{"compound": "SrRh2P4", "space_group": "I4/mmm", "method": "r2SCAN", "states at the Fermi level [per eV per atom]": 0.36}
{"compound": "Ir2Pt", "space_group": "I4/mmm", "method": "r2SCAN", "states at the Fermi level [per eV per atom]": 1.16}
{"compound": "Hf2ZrTaFe8", "space_group": "P3m1", "method": "r2SCAN", "states at the Fermi level [per eV per atom]": 0.58}
{"compound": "Pt2Ag3", "space_group": "Pm", "method": "r2SCAN", "states at the Fermi level [per eV per atom]": 0.44}
{"compound": "Ti5NbIn4", "space_group": "P4/mmm", "method": "r2SCAN", "states at the Fermi level [per eV per atom]": 0.59}
{"compound": "PtCuAu2", "space_group": "R3m", "method": "r2SCAN", "states at the Fermi level [per eV per atom]": 0.36}
{"compound": "La2Ni5Ga3", "space_group": "Ibam", "method": "r2SCAN", "states at the Fermi level [per eV per atom]": 0.67}
{"compound": "V5MoCr4", "space_group": "P4/mmm", "method": "r2SCAN", "states at the Fermi level [per eV per atom]": 0.89}
{"compound": "TlUTiTe5", "space_group": "Pmma", "method": "r2SCAN+rVV10", "states at the Fermi level [per eV per atom]": 0.28}
{"compound": "Sr2Ge3Si", "space_group": "Fmmm", "method": "r2SCAN", "states at the Fermi level [per eV per atom]": 0.36}
{"compound": "Ta2V2Mo3", "space_group": "C2/m", "method": "r2SCAN", "states at the Fermi level [per eV per atom]": 0.82}
{"compound": "Hf6MnRu5", "space_group": "Immm", "method": "r2SCAN", "states at the Fermi level [per eV per atom]": 0.20}
{"compound": "Ba2GaSb2", "space_group": "Ibam", "method": "r2SCAN+rVV10", "states at the Fermi level [per eV per atom]": 0.38}
{"compound": "La4PtAsS2", "space_group": "P2/m", "method": "r2SCAN+rVV10", "states at the Fermi level [per eV per atom]": 0.64}
{"compound": "CsCuAm2S4", "space_group": "Cmcm", "method": "r2SCAN+rVV10", "states at the Fermi level [per eV per atom]": 0.61}
{"compound": "CaAuGa4", "space_group": "Cmcm", "method": "r2SCAN", "states at the Fermi level [per eV per atom]": 0.22}